Calculated properties

At the HSE level, V3Ga2O8 [P63mc] shows a calculated energy gap of 1.78 eV.